Simulation summary

* I6 Mg2 Sr1 in P-31m: r²SCAN volume 39 Å³/atom
* ordered Ga0.5Al0.5N in F-43m: r²SCAN volume 11 Å³/atom
* Bi1 Ga1 O6 Sr2 in P2_1/c: HSE volume 13 Å³/atom
* Al1 Pt5 Sc2 in Pbam: r²SCAN volume 16 Å³/atom
* Sn7Ge24TcTe32 in R3m: r2SCAN+rVV10 volume 28 Å³/atom
* TaO2F in P4/mmm: r²SCAN volume 15 Å³/atom
* Al2 Cr4 O9 in P321: HSE volume 9 Å³/atom
* Ge2 N8 Si1 Ti1 Zn4 in P2_1: r²SCAN volume 11 Å³/atom
* Ba3Cu2ScInO5Te2 in Cmce: HSE volume 19 Å³/atom
* C4 N8 O12 Se1 Te1 Y12 in P2_1/m: r²SCAN volume 15 Å³/atom
* LiBa23Sr6O30 in P1: PBE0 volume 20 Å³/atom
* Cs3Sc8Zr4O8N8 in Cm: r2SCAN+rVV10 volume 14 Å³/atom
* Al2 Ta1 Ti1 in I4/mmm: GGA-PBEsol volume 16 Å³/atom
* Ba2InO3Cl in P4/nmm: r2SCAN+rVV10 volume 19 Å³/atom
* LiNi2Sn2 in P-3m1: r²SCAN volume 16 Å³/atom
* GaVO4 in P3121: r²SCAN volume 15 Å³/atom